When WC (P-6m2, #187) (WC-type structure, under a constant hydrostatic pressure of 8 GPa, in tension along [2-1-10], other stresses relaxed, stress and strain counted from the hydrostatic state) is calculated with r²SCAN, the minimum eigenvalue of the acoustic tensor at 20% tensile strain is 46.5 GPa. When GeTe (R3m) (polar rhombohedral structure, in tension along [2-1-10], other stresses relaxed) is calculated with r²SCAN, the minimum eigenvalue of the acoustic tensor at 2.5% tensile strain is 3.6 GPa.